At the PBEsol level, Ti2MnIr2PdMg2 [P-4m2] shows a net magnetic moment of 0.1 μB/atom. According to B3PW91, S2 Sn1 [P42/nmc] has a calculated band gap of 2.1 eV. Experimentally, S2 Sn1 (P-3m1) has a band gap of 2.28 eV (single crystal, p-type, halogen-free vapor transport, 5% excess sulfur). According to MS-B86bl, Pb1 Sn1 Te2 [P2/m] (remark: doubtful: it includes the strain energy of another functional's geometry) has an energy relative to the C2/m order of 2.959 meV/atom. At the SevenNet-l3i5 (machine-learned potential) level, ErIrSi3 [I4mm] (-1.6% uniaxial strain along [001]) shows a volume of 17 Å³/atom. According to HSE06, ordered Ba0.5Sr0.5AgAuSnSe4 [P2] has a calculated band gap of 1.2 eV. According to PBEsol, C1 N4 Nb2 Ta3 [P3m1] has a density of states within about 0.2 eV of the Fermi level of 0.302 states/eV per atom. According to HSE06, zircon-type YbAsO4 (uniaxially strained by +3% along [001]) (remark: doubtful) has a hole mass (harmonic mean over directions) of 2.503 m_e. According to HSE06, Ba1 La2 Mg1 S5 [I4/mcm] (uniaxially strained by -1% along [110]) has a calculated band gap of 2.3 eV. According to EAM (force field), Mo3 Ta3 W2 [Pmmm] has a bulk modulus of 245 GPa. At the rVV10 level, C10H10O4Te2 [P-1] (under an applied pressure of 0.5 GPa) (remark: doubtful) shows a mean electron effective mass of 1.61 m_e. According to SCAN, Fe7Pt [Cmmm] (+2% biaxial strain in the (010) plane) has a net magnetic moment of 2.4 μB/atom. At the BEEF-vdW level, CaSn2Bi2 [R-3m] shows a calculated band gap of 0.0 eV.